First-principles data

formula, system, theory, remark, thermodynamic threshold energy at 0 K [eV]
gas-phase dissociative electron attachment e⁻ + Mo(O)Et → MoO⁻ + C2H5, -, B2GP-PLYP-D3(BJ)//ωB97X-D3(BJ), not checked against measurements; a ground state's spin is unsure, 1.69
gas-phase dissociative ionization e⁻ + PtMe(cod) → PtMe + cod⁺ + 2 e⁻, "cod: 1,5-cyclooctadiene", B2GP-PLYP-D3(BJ)//ωB97X-D3(BJ), not checked against measurements, 10.90
gas-phase dissociative electron attachment e⁻ + InMe(SiH3) → InMe⁻ + SiH3, -, ωB97M-V//ωB97X-D3(BJ), not checked against measurements, 1.03
gas-phase dissociative ionization e⁻ + GeMe2(SiH3) → GeMe(SiH3)⁺ + CH3 + 2 e⁻, -, r2SCAN-D4//ωB97X-D3(BJ), not checked against measurements, 9.86
loss of I⁻ from SnFI on gas-phase electron attachment to leave neutral SnF, -, PBE0-D3(BJ)//ωB97X-D3(BJ), not checked against measurements, -0.13
the gas-phase dissociative ionization e⁻ + PO(OH) → P(OH)⁺ + O + 2 e⁻, -, PBE0-D3(BJ)//ωB97X-D3(BJ), not checked against measurements, 15.37
gas-phase ion-pair formation e⁻ + Sn(vinyl)4 → Sn(vinyl)3⁺ + C2H3⁻ + e⁻, -, PBE0-D3(BJ)//ωB97X-D3(BJ), not checked against measurements, 8.78
the gas-phase dissociative ionization e⁻ + BH3(PMe3) → BH3⁺ + PMe3 + 2 e⁻, -, r2SCAN-D4//ωB97X-D3(BJ), not checked against measurements, 13.56